Formula; Case; Method; Harmonic freq. (intensity-weighted avg.) [1/cm]
H-terminated Si(001)-(2×1); "band of the twist of GeH2 bonded to two Si (mixed with the wag of GeH2 bonded to two Si; 2 modes per cell) at the reacting site before the step H* + H* → H2(g) (with one atom from each of two neighbouring top atoms that aren't dimerised (GeH-H and GeH-H); each site atom also has an outer H), cell area 2.4 nm²"; rev-vdW-DF2; 551